compound & symmetry & case & functional & remark & result \\
\hline
Ca2CrTaO6 & C2/m & Ti substituting for Cr, 1 in 4 & r2SCAN+rVV10 & not the ground state; doubtful: the moment doesn't fit the electron count, so bands are partly filled on this k-mesh & net spin moment of the cell 9.778 μB; largest spin moment on one atom 2.518 μB \\
RbK4CuO2Se & P4/mmm & Ba substituting for Rb, 1 in 4 & DFT-PBEsol & doubtful & net spin moment of the cell 0.249 μB; largest spin moment on one atom 0.004 μB \\
ordered InGa$_{0.5}$Al$_{0.5}$O$_{3}$ & P1, #1 & neutral In vacancy (4-fold site), simulation box of 30 atoms & DFT-PBEsol & - & net spin moment of the cell 3 μB; largest spin moment on one atom 0.606 μB \\
ordered Mg$_{0.5}$Cd$_{0.25}$Zn$_{0.25}$S & P3m1, #156 & neutral Zn vacancy (site 2 of 2), simulation box of 48 atoms & DFT-PBEsol & doubtful: the moment doesn't fit the electron count, so bands are partly filled on this k-mesh & net spin moment of the cell 1.75 μB; largest spin moment on one atom 0.284 μB \\
BaCaGeS4 & P21/m & N substituting for S (site 1 of 3), 1 in 16 & DFT-PBEsol & - & net spin moment of the cell 1 μB; largest spin moment on one atom 0.465 μB \\
wurtzite GaN & P63mc & Au substituting for Ga, 25% Au & DFT (LDA) & - & net spin moment of the cell 0.000 μB; largest spin moment on one atom 0.000 μB \\
Mg$_{3}$Cd$_{2}$HgS$_{6}$ & P3m1, #156 & substitutional Ga on the Hg site, 1/4 substitution & DFT-HSE06 & doubtful & net spin moment of the cell 0.500 μB; largest spin moment on one atom 0.053 μB \\
BaMgLaRuO$_{6}$ & I$\bar{4}$, #82 & substitutional Sr on the Ba site, 1/4 substitution & DFT-r2SCAN & not the ground state & net spin moment of the cell 12 μB; largest spin moment on one atom 1.740 μB \\
orthorhombic BeSiN$_{2}$ & - & substitutional Se on the N site (site 2 of 2), 1/32 substitution & r2SCAN+D3(BJ) & - & net spin moment of the cell 1 μB; largest spin moment on one atom 0.080 μB \\
InGaS$_{3}$ & P6$_{1}$, #169 & substitutional Cd on the In site, 1/6 substitution & DFT-r2SCAN & - & net spin moment of the cell 1 μB; largest spin moment on one atom 0.235 μB \\
ordered In$_{0.25}$Al$_{0.75}$P$_{0.5}$Sb$_{0.5}$ & R3m, #160 & substitutional Sn on the Sb site (next to 4 Al), 1/8 substitution & DFT-PBEsol & doubtful: the moment doesn't fit the electron count, so bands are partly filled on this k-mesh & net spin moment of the cell 0.556 μB; largest spin moment on one atom 0.082 μB \\
MgSc2MoO6 & R3 & neutral Mo vacancy, 40-atom cell & DFT-PBEsol & - & net spin moment of the cell 2 μB; largest spin moment on one atom 0.338 μB \\
CdAl$_{4}$P$_{4}$Se & R3m, #160 & neutral Al on the P site (site 1 of 4), simulation box of 40 atoms & DD-r2SCANH & doubtful & net spin moment of the cell 0.500 μB; largest spin moment on one atom 0.067 μB \\
CoPt3 & Pm-3m & Sn substituting for Pt, 1 in 24 & DFT-r2SCAN & doubtful & net spin moment of the cell 23.55 μB \\
RbScCr$_{2}$O$_{8}$ & C2/m, #12 & neutral Sc on the Cr site, simulation box of 36 atoms & DFT-r2SCAN & - & net spin moment of the cell 1 μB; largest spin moment on one atom 0.360 μB \\
H$_{6}$NC$_{2}$OCl & P2$_{1}$/m, #11 & substitutional As on the C site (next to 3 H), 1/8 substitution & DFT (LDA) & - & net spin moment of the cell 1 μB; largest spin moment on one atom 0.518 μB \\
MgTi$_{3}$Co$_{4}$ & R$\bar{3}$m, #166 & neutral Ti vacancy (8-fold site), simulation box of 32 atoms & DFT-PBEsol & doubtful & net spin moment of the cell 1.574 μB \\
double perovskite MgLa$_{2}$GeO$_{6}$ & - & substitutional In on the Ge site, 1/4 substitution & BLYP & - & net spin moment of the cell 0.999 μB; largest spin moment on one atom 0.061 μB \\
TiSi$_{4}$C$_{5}$ & Cm, #8 & neutral Si vacancy (site 4 of 4), simulation box of 30 atoms & DFT-PBEsol & doubtful: the moment doesn't fit the electron count, so bands are partly filled on this k-mesh & net spin moment of the cell 0.709 μB; largest spin moment on one atom 0.177 μB \\
CsC$_{2}$N$_{5}$ & C2/c, #15 & substitutional Al on the C site (2-fold site), 1/8 substitution & DFT-PBEsol & doubtful: the cell isn't fully relaxed & net spin moment of the cell 1 μB; largest spin moment on one atom 0.647 μB \\
LaOH & F$\bar{4}$3m, #216 & substitutional F on the O site, 1/8 substitution & DFT-PBEsol & doubtful: the moment doesn't fit the electron count, so bands are partly filled on this k-mesh & net spin moment of the cell 0.554 μB; largest spin moment on one atom 0.019 μB \\
Cd$_{3}$Hg$_{3}$S$_{5}$Te & P3m1, #156 & substitutional Al on the Hg site (site 3 of 3), 1/9 substitution & DFT-r2SCAN & doubtful & net spin moment of the cell 0.333 μB; largest spin moment on one atom 0.028 μB \\
FeZrF$_{6}$ & Fm$\bar{3}$m, #225 & neutral F vacancy, simulation box of 32 atoms & r2SCAN+rVV10 & - & net spin moment of the cell 15 μB; largest spin moment on one atom 3.582 μB \\
Ba6Ni5O15 & R32 & Fe substituting for Ni (site 3 of 3), 1 in 5 & TASK & - & net spin moment of the cell 4.003 μB; largest spin moment on one atom 2.214 μB \\
orthorhombic BaSiO$_{3}$ & - & substitutional vanadium on the Si site, 1/8 substitution & DFT-r2SCAN & - & net spin moment of the cell 1 μB; largest spin moment on one atom 0.770 μB \\
zinc-blende BeTe & - & substitutional As on the Be site, 1/27 substitution & DFT-PBEsol & doubtful & net spin moment of the cell 0.239 μB; largest spin moment on one atom 0.039 μB \\
Ta$_{2}$VN$_{3}$ & P$\bar{6}$m2, #187 & neutral vanadium vacancy, simulation box of 24 atoms & DFT-HSE06 & - & net spin moment of the cell 1.782 μB; largest spin moment on one atom 0.832 μB \\
BaTiAs2O8 & P-3 & neutral As vacancy, 36-atom cell & OFR2 & - & net spin moment of the cell 1 μB; largest spin moment on one atom 0.349 μB \\
BaW$_{2}$O$_{6}$ & C2/m, #12 & substitutional vanadium on the W site, 1/8 substitution & r2SCAN+rVV10 & - & net spin moment of the cell 1 μB; largest spin moment on one atom 0.901 μB \\
Ba3LaRu2O9 & P63/mmc & neutral Ru vacancy, 30-atom cell & DFT-r2SCAN & - & net spin moment of the cell 4 μB; largest spin moment on one atom 1.137 μB \\
beta-SiC & - & substitutional vanadium on the Si site, V doping level: 12.5% & LAK & - & net spin moment of the cell 1 μB; largest spin moment on one atom 1.003 μB \\
CuCoNiO4 & Imma & neutral Cu vacancy, 28-atom cell & DFT-PBEsol & - & net spin moment of the cell 1 μB; largest spin moment on one atom 0.201 μB \\